Calculated properties

RPBE//rev-vdW-DF2 predicts that the reaction CH3N(CH3)CH2CHN(CH2)CH3* → CH3N(CH3)CH2CN(CH2)CH3* + H* on Al/Co-terminated CoAl(110) (remark: not checked against measurements) has an energy of reaction with all species adsorbed separately of -0.34 eV. r²SCAN on r²SCAN+rVV10 geometries gives the reaction In-O + H2O → In-OH + H-O of one molecule with one In-O bond in non-crystalline InGaZnO4 (one representative scissile bond (2.19 Å), attacked In centre bound to 6 O, leaving-group O bound to 4 In at 108°, 112° and 139° to the scissile bond) (remark: barely checked against measurements; a learned potential made the glass; other bonds change too; probably about 0.2 eV too low, to judge by coupled cluster on molecules; the search is unsure in glasses with a metal; includes the molecule's move from another atom, where it may react more easily; the attacked bond doesn't fully break) an activation energy relative to the molecule's lowest-energy state next to the bond of 0.96 eV.